Computed values

crystal, symmetry, system, method, theoretical band gap [eV]
Au2 In3 Sb1, R3m, "biaxially strained by -2.25% in the (0001) plane, cell otherwise fixed", GGA-PBE, 0.00